First-principles data

With r2SCAN, we obtain for MgVRhIr (space group P4mm) a magnetic moment per atom of 0.21 μB per atom.